DFT results

| Formula | Symmetry | System | Functional | Result | expt. |
|---|---|---|---|---|---|
| monoclinic ZrO2 | P21/c | Ag substituting for Zr, 1 in 8 | GGA-PBEsol | lattice constant a 5.163 Å; lattice constant b 5.188 Å; lattice constant c 5.336 Å; mean distance from the doped site to its 7 nearest neighbours 2.212 Å; change in volume per atom 0.974 % | - |
| Ta3Sn | Pm-3n | Sb substituting for Sn, 1 in 16 | r2SCAN meta-GGA | lattice constant a 5.292 Å; mean distance from the doped site to its 12 nearest neighbours 2.950 Å; change in volume per atom -0.062 % | - |
| BaO16Ta6 | Amm2, #38 | ruthenium dopant on a tantalum site (site 4 of 4), 16.7% Ru | r2SCAN meta-GGA | lattice constant a 3.862 Å; lattice constant b 10.22 Å; lattice constant c 15.08 Å; mean distance from the doped site to its 6 nearest neighbours 1.958 Å; change in volume per atom -1.408 % | - |
| VCo2NiSi5 | P3m1 | - | r2SCAN meta-GGA | lattice constant a 3.766 Å; lattice constant c 9.404 Å; density 5.290 g/cm³; mean distance to the nearest neighbour 2.300 Å; shortest distance between two atoms 2.287 Å | - |
| InNi5Te | P4/mmm, #123 | selenium dopant on a tellurium site, 1 in 4 | r2SCAN meta-GGA | lattice constant a 3.731 Å; lattice constant c 6.913 Å; mean distance from the doped site to its 8 nearest neighbours 2.419 Å; change in volume per atom -1.568 % | - |
| L12 MnNi3 | Pm-3m | - | GGA-PBEsol | lattice constant a 3.504 Å | a = 3.593 Å (L1_2) |
| NiP7Zn4 | P1, #1 | far pair | r2SCAN meta-GGA | lattice constant a 7.224 Å; lattice constant b 7.500 Å; lattice constant c 8.596 Å; shortest distance between the two Ni atoms 2.891 Å | - |
| cubic CaO3Si perovskite | - | niobium dopant on a calcium site, 1 in 8 | r2SCAN meta-GGA | lattice constant a 3.575 Å; mean distance from the doped site to its 12 nearest neighbours 2.542 Å; change in volume per atom 0.345 % | - |
| Cu2InMg | P63/mmc, #194 | nickel dopant on a copper site, 1 in 12 | r2SCAN meta-GGA | lattice constant a 4.363 Å; lattice constant c 7.954 Å; mean distance from the doped site to its 11 nearest neighbours 2.728 Å; change in volume per atom -0.616 % | - |
| Sn5Ge5Si2 | P3m1 | - | r2SCAN meta-GGA | lattice constant a 4.233 Å; lattice constant c 21.08 Å | - |
| ScSe4Y4 | I4/m, #87 | - | r2SCAN meta-GGA | lattice constant a 8.828 Å; lattice constant c 5.718 Å; density 5.340 g/cm³; mean distance to the nearest neighbour 2.775 Å; shortest distance between two atoms 2.723 Å | - |
| MgAgAs-type GePtTi | - | rhenium dopant on a germanium site, 1 in 8 | r2SCAN meta-GGA | lattice constant a 5.968 Å; mean distance from the doped site to its 4 nearest neighbours 2.586 Å; change in volume per atom 1.046 % | - |
| Al2CoCrRh2Ti2 | P-4m2, #115 | platinum dopant on a rhodium site (site 1 of 2), 1 in 8 | r2SCAN meta-GGA | lattice constant a 4.254 Å; lattice constant c 6.092 Å; mean distance from the doped site to its 8 nearest neighbours 2.671 Å; change in volume per atom 0.172 % | - |
| BaBiCaCuO5 | P4mm, #99 | nitrogen dopant on an oxygen site (4-fold site), 1 in 20 | r2SCAN meta-GGA | lattice constant a 3.993 Å; lattice constant c 8.573 Å; mean distance from the doped site to its 2 nearest neighbours 2.086 Å; change in volume per atom -0.593 % | - |
| Cu11In9 | P2/m, #10 | lead dopant on an indium site (site 1 of 5), 1 in 18 | r2SCAN meta-GGA | lattice constant a 7.378 Å; lattice constant b 4.360 Å; lattice constant c 10.45 Å; mean distance from the doped site to its 12 nearest neighbours 2.987 Å; change in volume per atom 1.081 % | - |
| AlMg4Sc5 | P4/mmm, #123 | - | r2SCAN meta-GGA | lattice constant a 3.537 Å; lattice constant c 17.89 Å | - |
| TaIr3 | R-3m | Nb substituting for Ta (site 1 of 2), 1 in 12 | r2SCAN meta-GGA | lattice constant a 5.533 Å; lattice constant c 20.12 Å; mean distance from the doped site to its 12 nearest neighbours 2.763 Å; change in volume per atom 0.010 % | - |
| Ag2FeGeSe4 | Pm, #6 | antimony dopant on a germanium site, 1 in 4 | r2SCAN meta-GGA | lattice constant a 6.828 Å; lattice constant b 8.075 Å; lattice constant c 7.325 Å; mean distance from the doped site to its 4 nearest neighbours 2.670 Å; change in volume per atom 1.980 % | - |
| AlIn4N6Sc | C2, #5 | - | HSE06 hybrid DFT | lattice constant a 4.841 Å; lattice constant b 14.56 Å; lattice constant c 4.871 Å | - |
| CGeSiSn | Pmm2, #25 | boron dopant on a carbon site (next to 4 Sn), 1 in 8 | r2SCAN meta-GGA | lattice constant a 3.615 Å; lattice constant b 3.776 Å; lattice constant c 10.82 Å; mean distance from the doped site to its 4 nearest neighbours 2.235 Å; change in volume per atom 0.329 % | - |
| IrCoNiAl3 | Amm2 | - | r2SCAN meta-GGA | lattice constant a 2.923 Å; lattice constant b 4.119 Å; lattice constant c 12.33 Å | - |
| Nb6PdTa5 | Immm, #71 | - | r2SCAN meta-GGA | lattice constant a 4.713 Å; lattice constant b 6.558 Å; lattice constant c 13.77 Å | - |
| Hg5S3Se2 | C2, #5 | chlorine dopant on a sulfur site (site 2 of 2), 16.7% Cl | r2SCAN meta-GGA | lattice constant a 13.63 Å; lattice constant b 6.105 Å; lattice constant c 9.602 Å; mean distance from the doped site to its 4 nearest neighbours 2.939 Å; change in volume per atom 3.353 % | - |
| Sn4Ge4SSe7 | Pm | - | r2SCAN+rVV10 | lattice constant a 4.557 Å; lattice constant b 7.875 Å; lattice constant c 11.20 Å | - |